Formula; Space group; Case; Method; Remark; Result
FeSe; P4/nmm; -; rev-vdW-DF2; doubtful; "density of states N(E) averaged over approximately EF ± 0.2 eV 0.752 states/eV per atom; Fermi-surface average of vF 2.485 10⁵ m/s"
Pd4Se; P-421c; -; r2SCAN; -; density of states N(E) averaged over approximately EF ± 0.2 eV 0.444 states/eV per atom
TiNbSiGe; Cm; (010) surface, 7.2 Å film; r2SCAN; -; density of states N(E) averaged over approximately EF ± 0.2 eV 0.650 states/eV per atom
MoRh; P-6m2; -; PBE; -; "density of states N(E) averaged over approximately EF ± 0.2 eV 0.926 states/eV per atom; Fermi-surface average of vF 4.955 10⁵ m/s"
LaFeSi; P4/nmm; (100) surface, 16.2 Å film; revPBE; doubtful; density of states N(E) averaged over approximately EF ± 0.2 eV 1.124 states/eV per atom
(001)-oriented NiB surface; Cmcm; 6.0 Å film; PBE; -; density of states N(E) averaged over approximately EF ± 0.2 eV 0.362 states/eV per atom
(0001)-oriented covellite CuS surface; -; 22.0 Å film; r2SCAN; -; density of states N(E) averaged over approximately EF ± 0.2 eV 0.249 states/eV per atom
(100)-oriented LaRu2Si2 surface; I4/mmm; 6.3 Å film; r2SCAN; -; density of states N(E) averaged over approximately EF ± 0.2 eV 0.593 states/eV per atom